Simulation summary

Within PBEsol, the (010) surface of Sr2SnO2S2 [C2/m] (9.5 Å film) is found to have a surface energy of 0.82 J/m2.